| crystal | case | functional | remark | result |
|---|---|---|---|---|
| one Ne atom on free-standing pristine monolayer 1H-WSe2 | in its physisorption well | r2SCAN+rVV10 | - | distance from the sheet's mid-plane 4.66 Å; Bader charge of Ne -0.01 e; shortest distance from the guest Ne to the sheet's Se 3.54 Å; largest displacement of an atom of the sheet 0.00 Å; net spin moment 0.00 μB |
| one Ar atom on free-standing monolayer h-BN with a triangular nine-atom hole (six B and three N) whose 9 rim atoms each carry one H | bound by physisorption | r2SCAN+rVV10 | - | distance from the sheet's mid-plane 1.76 Å; lateral distance from the defect's centre 1.02 Å; Bader charge of Ar 0.00 e; shortest distance from the guest Ar to the sheet's H 2.87 Å; shortest distance from the guest Ar to the sheet's N 3.49 Å; largest displacement of an atom of the sheet 0.04 Å |
| one Al atom on free-standing graphene with a six-atom hole (one ring) whose 6 rim atoms are replaced by N | where it lands | r2SCAN+rVV10 | this method missed its lab check | distance from the sheet's mid-plane 0.00 Å |
| one W atom on unsupported monolayer h-BN with a four-atom pore (one B and its three neighbours missing) | adsorbed state, relaxed | r2SCAN+rVV10 | this method missed its lab check | distance from the sheet's mid-plane 0.07 Å |
| one Cu atom on free-standing graphene with a six-atom hole (one ring) whose 6 rim atoms are replaced by N | where it lands | r2SCAN+rVV10 | this method missed its lab check | distance from the sheet's mid-plane 0.00 Å |
| Fe single atom on pristine 1T-phase ZrS<sub>2</sub> monolayer, free-standing | adsorbed state, relaxed | r2SCAN+rVV10 | this method missed its lab check | distance from the sheet's mid-plane 1.99 Å |
| one Au atom on free-standing pristine monolayer h-BN | where it lands | r2SCAN+rVV10 | this method missed its lab check | distance from the sheet's mid-plane 2.42 Å |
| one Na atom on free-standing pristine monolayer 1T-ZrS2 | at the transition state for passing through | r2SCAN+rVV10 | - | distance from the sheet's mid-plane 0.01 Å; Bader charge of Na 0.81 e; shortest Na-S distance 2.64 Å; shortest Na-Zr distance 2.66 Å; deformation energy of the sheet 3.21 eV |
| single Rh atom adsorbed on a free-standing 1H-MoS<sub>2</sub> monolayer containing one substitutional Nb at one Mo site | adsorbed state, relaxed | r2SCAN+rVV10 | this method missed its lab check | distance from the sheet's mid-plane 2.81 Å |
| single tungsten adatom on suspended monolayer WS<sub>2</sub> (1H polytype) without defects | adsorbed state, relaxed | r2SCAN+rVV10 | this method missed its lab check | distance from the sheet's mid-plane 3.06 Å |
| Zr adatom on pristine freestanding monolayer h-BN | adsorbed state, relaxed | r2SCAN+rVV10 | this method missed its lab check | distance from the sheet's mid-plane 2.16 Å |
| single Co adatom on suspended graphene containing a H-passivated divacancy, one H on each of its 4 edge atoms | at the preferred binding site | r2SCAN+rVV10 | - | distance from the sheet's mid-plane 0.33 Å; Bader charge of Co 0.66 e; shortest Co-H distance 1.60 Å; shortest Co-C distance 1.97 Å |
| one Li atom on free-standing monolayer 1H-NbS2 with two S vacancies, one in each face and as close as they can be | at the transition state for passing through | rev-vdW-DF2 | - | distance from the sheet's mid-plane 0.71 Å; Bader charge of Li 0.86 e; Hirshfeld moment of Li 0.00 μB; net spin moment 0 μB; shortest Li-S distance 2.37 Å; shortest Li-Nb distance 2.84 Å |
| one Se atom on freestanding N-doped porous graphene (one C₆ ring removed, N substituting for the 6 rim atoms) | as landed | r2SCAN+rVV10 | - | distance from the sheet's mid-plane 0.07 Å; Bader charge of Se 0.63 e; magnetic moment in the PAW sphere of Se 0.33 μB; shortest distance from the guest Se to the sheet's N 1.92 Å; largest displacement of an atom of the sheet 0.10 Å; net spin moment 0.99 μB |
| single hafnium adatom on suspended monolayer MoSe<sub>2</sub> (1H polytype) without defects | at the highest point of the minimum-energy path through the sheet | r2SCAN+rVV10 | the top is a crossing of two electronic states; a lower path may be missing; the highest hop lies on one face, not in the crossing | distance from the sheet's mid-plane 2.93 Å; Bader charge of Hf 1.33 e; Hirshfeld moment of Hf 0.24 μB; net spin moment 2 μB; shortest Hf-Se distance 2.48 Å; shortest Hf-Mo distance 2.90 Å |
| lone chromium adatom on suspended monolayer graphene with a subnanometre one-ring pore (six C atoms removed) whose 6 edge atoms are each capped by one fluorine atom | at the highest point of the minimum-energy path through the sheet | r2SCAN+rVV10 | - | distance from the sheet's mid-plane 1.44 Å; Bader charge of Cr 1.04 e; Hirshfeld moment of Cr 3.96 μB; net spin moment 4 μB; shortest Cr-C distance 1.96 Å; shortest Cr-F distance 2.13 Å |
| single Cd adatom on suspended graphene containing a H-passivated divacancy, one H on each of its 4 edge atoms | at the highest point of the minimum-energy path through the sheet | r2SCAN+rVV10 | - | distance from the sheet's mid-plane 0.00 Å; Bader charge of Cd 0.87 e; Hirshfeld moment of Cd 0.00 μB; net spin moment 0 μB; shortest Cd-C distance 2.11 Å; deformation energy of the sheet 4.89 eV |
| one Sb atom on suspended single-layer 1T-ZrS<sub>2</sub> with a closest-spaced pair of V_S, one per face | at the highest point of the minimum-energy path through the sheet | r2SCAN+rVV10 | - | distance from the sheet's mid-plane 0.00 Å; Bader charge of Sb -0.40 e; Hirshfeld moment of Sb 0.01 μB; net spin moment 1 μB; shortest Sb-Zr distance 2.69 Å; deformation energy of the sheet 1.32 eV |
| single Ru atom on unsupported graphene with one V_C point defect | at the highest point of the minimum-energy path through the sheet | r2SCAN+rVV10 | - | distance from the sheet's mid-plane 0.26 Å; Bader charge of Ru 0.66 e; shortest Ru-C distance 1.77 Å; deformation energy of the sheet 2.53 eV |
| one Ga atom adsorbed on free-standing monolayer h-BN with a six-atom (one-ring) hole whose 6 rim atoms are each capped by one H | adsorbed state, relaxed | r2SCAN+rVV10 | this method missed its lab check | distance from the sheet's mid-plane 1.89 Å |
| one silver atom on free-standing graphene with a six-atom hole (one ring) whose 6 rim atoms are replaced by oxygen | at the highest point of the minimum-energy path through the sheet | r2SCAN+rVV10 | - | distance from the sheet's mid-plane 0.00 Å; Bader charge of Ag 0.43 e; shortest Ag-O distance 2.82 Å; deformation energy of the sheet 0.02 eV |
| one Sr atom on free-standing monolayer h-BN with a six-atom hole (one ring) | adsorbed state, relaxed | r2SCAN+rVV10 | this method missed its lab check | distance from the sheet's mid-plane 0.02 Å |
| one Cr atom on suspended single-layer 1T-HfS<sub>2</sub> with a closest-spaced pair of V_S, one per face | at the highest point of the minimum-energy path through the sheet | r2SCAN+rVV10 | - | distance from the sheet's mid-plane 0.26 Å; Bader charge of Cr 0.14 e; shortest Cr-S distance 2.46 Å; shortest Cr-Hf distance 2.64 Å; deformation energy of the sheet 0.68 eV |
| single Ta adatom on freestanding 1H-MoS<sub>2</sub> monolayer with a vertical O_S + O_S substitutional pair | at the highest point of the minimum-energy path through the sheet | r2SCAN+rVV10 | - | distance from the sheet's mid-plane 1.06 Å; Bader charge of Ta 1.88 e; Hirshfeld moment of Ta 0.18 μB; net spin moment 1 μB; shortest Ta-O distance 1.91 Å; shortest Ta-S distance 2.37 Å |